First-principles data

With AM05, we obtain for A15 V$_3$Si (space group No. 223) (in the V$_3$Ge lattice) (remark: doubtful: the average over energy may be far from the value at the Fermi level itself, and can even change the other way) a density of states N(E) averaged over approximately E$_F$ ± 0.2 eV of 1.527 states/eV per atom.
Calculations on Li2AuAs (space group Fm-3m) with PBE+D4 yield a density of states N(E) averaged over approximately E$_F$ ± 0.2 eV of 0.295 states/eV per atom and a Fermi velocity averaged over the Fermi surface of 9.235 10⁵ m/s.
With DFT (PBEsol), we obtain for NbMoIr6 (space group P-6m2) (at 2.5 GPa) a density of states N(E) averaged over approximately E$_F$ ± 0.2 eV of 0.456 states/eV per atom.
With revTPSS, we obtain for Co3NiGeSi3 (space group Pm) a density of states N(E) averaged over approximately E$_F$ ± 0.2 eV of 0.365 states/eV per atom.
Calculations on Ga4C (space group P-43m) with LDA+SOC yield a density of states N(E) averaged over approximately E$_F$ ± 0.2 eV of 0.314 states/eV per atom.
Measurements on BiFeO3 (R3c) find an ordered moment of 3.8 μB (for Fe, approximate). With PW91, we obtain for rhombohedral BiFeO$_3$ (space group No. 161) (remark: not the ground state) a density of states N(E) averaged over approximately E$_F$ ± 0.2 eV of 0.638 states/eV per atom, a near-E$_F$ spin polarization of -58.13 % and a largest atomic spin magnetic moment of 3.129 Bohr magnetons.
With DFT (PBEsol), we obtain for a freestanding sheet of HfNbS$_4$ (biaxially strained in plane by -2%) a density of states N(E) averaged over approximately E$_F$ ± 0.2 eV of 0.331 states/eV per atom, an E$_{strain}$ of 10.22 meV atom⁻¹ and an average in-plane stress (tensile positive) of -2.378 N/m.
With SCAN, we obtain for orthorhombic Hf2ZrRuN4 (space group No. 47) (at the lattice parameters of Hf2TiRuN4) a density of states N(E) averaged over approximately E$_F$ ± 0.2 eV of 0.330 states/eV per atom.
Calculations on W$_2$CoAl$_5$ (space group No. 123) ([100] axis strained uniaxially by +1.5%) with PW91 yield a density of states N(E) averaged over approximately E$_F$ ± 0.2 eV of 0.417 states/eV per atom, a near-E$_F$ spin polarization of -53.27 %, a largest atomic spin magnetic moment of 1.246 Bohr magnetons, an E$_{strain}$ of 1.524 meV atom⁻¹ and a uniaxial stress (tension positive) of 2.228 GPa.
With DFT (PBE), we obtain for a freestanding sheet of HfMoS$_4$ (in the WMoS$_4$ lattice) a density of states N(E) averaged over approximately E$_F$ ± 0.2 eV of 0.489 states/eV per atom.
With r2SCAN meta-GGA, we obtain for a freestanding sheet of WPI (biaxially strained in plane by -3%) a density of states N(E) averaged over approximately E$_F$ ± 0.2 eV of 0.641 states/eV per atom, an E$_{strain}$ of 23.34 meV atom⁻¹ and an average in-plane stress (tensile positive) of -3.723 N/m.
Calculations on BaEuNi$_4$P$_4$ (space group No. 12) ((100) in-plane biaxial strain of +2.4%, no out-of-plane cell relaxation) with DFT (PBEsol) (remark: doubtful) yield a density of states N(E) averaged over approximately E$_F$ ± 0.2 eV of 0.874 states/eV per atom and a near-E$_F$ spin polarization of 19.79 %.
With DFT (PBEsol), we obtain for Si2CGe (space group P3m1) a density of states N(E) averaged over approximately E$_F$ ± 0.2 eV of 0.200 states/eV per atom.
Calculations on Y$_2$FeAl$_3$ (space group No. 166) with DFT (PBE) yield a density of states N(E) averaged over approximately E$_F$ ± 0.2 eV of 0.850 states/eV per atom, a near-E$_F$ spin polarization of -25.30 % and a largest atomic spin magnetic moment of 2.211 Bohr magnetons.
With revPBE, we obtain for L21-TiNi$_2$Al a density of states N(E) averaged over approximately E$_F$ ± 0.2 eV of 0.876 states/eV per atom and a Fermi velocity averaged over the Fermi surface of 3.033 10⁵ m/s.
With DFT (PBEsol), we obtain for Co$_4$ZnGe$_3$ (space group No. 146) a density of states N(E) averaged over approximately E$_F$ ± 0.2 eV of 0.654 states/eV per atom, a near-E$_F$ spin polarization of -44.45 % and a largest atomic spin magnetic moment of 0.561 Bohr magnetons.